Simulation summary

compound; space group; system; theory; result; expt.
CuRhS2; R-3m; -; DFT-PBEsol; softest optical mode frequency at q = 0 (negative if unstable) 93.35 cm^-1; -
TaLu3O7; C2221, #20; -; DFT-PBEsol; "softest optical mode frequency at q = 0 (negative if unstable) 63.95 cm^-1; mean high-frequency relative permittivity 4.691; directionally averaged long-wavelength refractive index 2.166"; -
ZnBi2F8; C2/m; -; DFT-HSE06; softest optical mode frequency at q = 0 (negative if unstable) 83.46 cm^-1; -
TaTl2FrO4; I-42m, #121; -; DFT-HSE06; softest optical mode frequency at q = 0 (negative if unstable) -54.40 cm^-1; -
Cd3Mg2SeTe4; I-4m2; -; DFT-r2SCAN; softest optical mode frequency at q = 0 (negative if unstable) 31.04 cm^-1; -
Pb2RuSrO6; R-3, #148; -; DFT-r2SCAN; softest optical mode frequency at q = 0 (negative if unstable) 75.52 cm^-1; -
CsMg4PAs2; P4/mmm; -; MACE-MPA-0 (machine-learned potential); softest optical mode frequency at q = 0 (negative if unstable) 29.16 cm^-1; -
GaLuRb2Br6; R-3, #148; -; DFT-r2SCAN; "softest optical mode frequency at q = 0 (negative if unstable) 11.39 cm^-1; mean high-frequency relative permittivity 3.326; directionally averaged long-wavelength refractive index 1.824; birefringence n_∥ − n_⊥ relative to the optic axis -0.034"; -
AgBrCl; P21/m, #11; uniaxial strain ε = -1% along [010]; r2SCAN+D3(BJ); softest optical mode frequency at q = 0 (negative if unstable) 29.27 cm^-1; -
Ca2SrAs2; P-3m1, #164; -; SevenNet-l3i5 (machine-learned potential); softest optical mode frequency at q = 0 (negative if unstable) 88.04 cm^-1; -
Hg4BeSTe4; Imm2, #44; -; DFT-r2SCAN; softest optical mode frequency at q = 0 (negative if unstable) -221.9 cm^-1; -
ordered AlAs0.2Sb0.8; R3m, #160; at 3 gigapascals; PET-MAD-S 1.6 (machine-learned potential); softest optical mode frequency at q = 0 (negative if unstable) 36.35 cm^-1; -
Na2Li2TiO4; C2/m; -; MACE-MPA-0 (machine-learned potential); softest optical mode frequency at q = 0 (negative if unstable) -192.3 cm^-1; -
GaMn; Cmcm, #63; applied [100]–[010] shear of +1.2%; PET-OMat-S (machine-learned potential); softest optical mode frequency at q = 0 (negative if unstable) 52.52 cm^-1; -
2H-AlCuO2; P63/mmc, #194; at 8 gigapascals; DFT-r2SCAN; "softest optical mode frequency at q = 0 (negative if unstable) 71.17 cm^-1; κ_l,avg (300 K) 85.31 W/m·K; κ_L perpendicular to c at 300 K 80.26 W/m·K; lattice thermal conductivity in the c direction at 300 K 95.41 W/m·K; average κ_L at 300 K (isotopically pure) 86.77 W/m·K"; AlCuO2 (delafossite, R-3m) at ambient pressure: thermal conductivity 3.5 W/(m K) (298 K), thermal conductivity 3.5 W/(m K) (298 K, bulk material)
HfMnH6; R-3m, #166; -; DFT-HSE06; softest optical mode frequency at q = 0 (negative if unstable) -419.4 cm^-1; -
As2SO6; C2/c, #15; -; DFT-r2SCAN; "softest optical mode frequency at q = 0 (negative if unstable) 61.67 cm^-1; mean high-frequency relative permittivity 3.224; directionally averaged long-wavelength refractive index 1.796"; -
InPd3Sr2; R-3m, #166; -; optB88-vdW; softest optical mode frequency at q = 0 (negative if unstable) 55.97 cm^-1; -
GaIrHfMg; F-43m, #216; -; DFT-r2SCAN; softest optical mode frequency at q = 0 (negative if unstable) 96.21 cm^-1; -
BiRhSe; P213, #198; -; DFT-PBEsol; "softest optical mode frequency at q = 0 (negative if unstable) 74.95 cm^-1; κ_l,avg (300 K) 11.42 W/m·K; average κ_L at 300 K (isotopically pure) 11.60 W/m·K"; -
γ-Ge3N4; -; uniaxial strain ε = -1% along [001]; DFT-r2SCAN; softest optical mode frequency at q = 0 (negative if unstable) 151.0 cm^-1; -
Mg3BN3; P4/mmm, #123; +1.5% biaxial strain parallel to (001); PET-OMat-S (machine-learned potential); softest optical mode frequency at q = 0 (negative if unstable) 148.9 cm^-1; -
BSi2As; I-42d, #122; +0.5% biaxial strain parallel to (100); DFT-r2SCAN; softest optical mode frequency at q = 0 (negative if unstable) 158.6 cm^-1; -
LiO; P-6m2, #187; applied [0001]–[11-20] shear of +3%; DFT-PBEsol; softest optical mode frequency at q = 0 (negative if unstable) 220.0 cm^-1; -
AlNaI4; I-4, #82; -; PET-OMat-S (machine-learned potential); softest optical mode frequency at q = 0 (negative if unstable) 22.74 cm^-1; -
AlGa6YN8; P-42m, #111; -; PET-OMAD-S (machine-learned potential); "softest optical mode frequency at q = 0 (negative if unstable) 112.4 cm^-1; κ_l,avg (300 K) 39.59 W/m·K; κ_L perpendicular to c at 300 K 44.75 W/m·K; lattice thermal conductivity in the c direction at 300 K 29.26 W/m·K; average κ_L at 300 K (isotopically pure) 41.29 W/m·K"; -
AlNiMoW; F-43m, #216; -; PET-OMat-S (machine-learned potential); softest optical mode frequency at q = 0 (negative if unstable) 145.7 cm^-1; -
Cu5Ag; P4/mmm, #123; uniaxial strain ε = +1.5% along [110]; EAM (force field); softest optical mode frequency at q = 0 (negative if unstable) 76.48 cm^-1; -
beta-Li3Sb; -; applied [110]–[001] shear of +1.2%; SevenNet-0 (machine-learned potential); softest optical mode frequency at q = 0 (negative if unstable) 144.9 cm^-1; -
Zn6CuMn; P4/mmm, #123; -; DFT-HSE06; softest optical mode frequency at q = 0 (negative if unstable) 72.46 cm^-1; -
GaNaBr3; C2/m, #12; -; DFT-r2SCAN; "softest optical mode frequency at q = 0 (negative if unstable) 14.40 cm^-1; mean high-frequency relative permittivity 2.865; directionally averaged long-wavelength refractive index 1.692"; -
TiRuZnSn; I-4m2; -; PET-OMAD-S (machine-learned potential); softest optical mode frequency at q = 0 (negative if unstable) 116.0 cm^-1; -